Calculated properties

## LaSc2Rh in Pnma, #62
r2SCAN results
volume: 24.6 A^3/atom

## TlAgPdF6 in P4_2nm, #102
r2SCAN results
volume: 17.1 A^3/atom